Simulation summary

r2SCAN+SOC run on AgCsRb2S2 in Pnnm finished: spin-orbit-induced spin splitting in the valence band = 0.00 meV, valence-band spin-splitting strength αv = 0.00 eV Å, conduction-electron spin splitting = 0.00 meV, coefficient α of the linear-in-k spin splitting in the conduction band = 0.00 eV Å
r2SCAN+SOC run on Cs2AgCaBr5 in Cmc21 finished: spin-orbit-induced spin splitting in the valence band = 0.00 meV, valence-band spin-splitting strength αv = 0.07 eV Å, conduction-electron spin splitting = 0.00 meV
r2SCAN+SOC run on Br5Cl2Hg2Rb3 in I4/mmm finished: spin-orbit-induced spin splitting in the valence band = 0.00 meV, valence-band spin-splitting strength αv = 0.00 eV Å, conduction-electron spin splitting = 0.00 meV, coefficient α of the linear-in-k spin splitting in the conduction band = 0.00 eV Å
r2SCAN+SOC run on C9H10ClNO2 in P-1 finished: spin-orbit-induced spin splitting in the valence band = 0.00 meV, valence-band spin-splitting strength αv = 0.00 eV Å, conduction-electron spin splitting = 0.00 meV, coefficient α of the linear-in-k spin splitting in the conduction band = 0.00 eV Å
r2SCAN+SOC run on Cs4UO2(CO3)3 in C2/c finished: spin-orbit-induced spin splitting in the valence band = 0.00 meV, valence-band spin-splitting strength αv = 0.00 eV Å, conduction-electron spin splitting = 0.00 meV, coefficient α of the linear-in-k spin splitting in the conduction band = 0.00 eV Å
r2SCAN+SOC run on CsInPo2 in I4/mcm finished: spin-orbit-induced spin splitting in the valence band = 0.00 meV, valence-band spin-splitting strength αv = 0.00 eV Å, conduction-electron spin splitting = 0.00 meV, coefficient α of the linear-in-k spin splitting in the conduction band = 0.00 eV Å
r2SCAN+SOC run on CuP10 in P-1 finished: spin-orbit-induced spin splitting in the valence band = 0.00 meV, valence-band spin-splitting strength αv = 0.00 eV Å, conduction-electron spin splitting = 0.00 meV, coefficient α of the linear-in-k spin splitting in the conduction band = 0.00 eV Å
r2SCAN+SOC run on MoS4W in Cmm2 finished: spin-orbit-induced spin splitting in the valence band = 0.00 meV, conduction-electron spin splitting = 67 meV